Computed values

1. Zn substituting for Al near the a-Al₂O₃/a-InGa₃Zn₂O₈ interface, at a depth of 0.7 Å in amorphous Al₂O₃ from interface 1, 6-fold coordinated by O: HSE06 hybrid DFT (remark: one site in one model; shallow levels aren't counted) stable charge with the Fermi level at the VBM of amorphous InGa3Zn2O8 1 e, stable charge with the Fermi level at the CBM of amorphous InGa3Zn2O8 -1 e